Simulation summary

| formula | case | theory | remark | Eb = E_slab + E_atom − E_slab+atom [eV] |
|---|---|---|---|---|
| individual Ru adatom on the (2×1) reconstruction of Si(100) with all dimer atoms singly F-terminated | including reactions with the surface | PBEsol | the same calculation in r2SCAN+rVV10 missed its lab check; an atom lies within the surface; it reacts with the surface, and a lower structure may well be missing | 6.38 |
| tungsten adatom on ruthenium (0001) | no chemical reaction with the support | RPBE | the same calculation in r2SCAN+rVV10 missed its lab check | 6.31 |